{"compound": "barium magnesium selenide (BaMgSe₂)", "space_group": "Cmcm", "method": "SevenNet-l3i5 (machine-learned potential)", "volume per atom [Å3/atom]": 30.4}
{"compound": "silver bismuth gallium sulfide (Ag₂BiGaS₄)", "space_group": "I-4", "system": "lattice parameters set to Ag₂BiGaSe₄ values", "method": "MACE-MPA-0 (machine-learned potential)", "lowest zone-center optical phonon frequency (negative if imaginary) [cm⁻¹]": 33.27}
{"compound": "cobalt nitride (Co₃N)", "space_group": "P6₃22", "system": "ε_[0001] = +0.75%, uniaxial", "method": "r²SCAN", "total magnetic moment per atom [Bohr magnetons per atom]": 0.93}
{"compound": "ordered Al₀.₅Ga₀.₅P₀.₂₅As₀.₇₅", "space_group": "Pmm2", "method": "PET-OMat-S (machine-learned potential)", "ΔHf [eV atom⁻¹]": -0.43}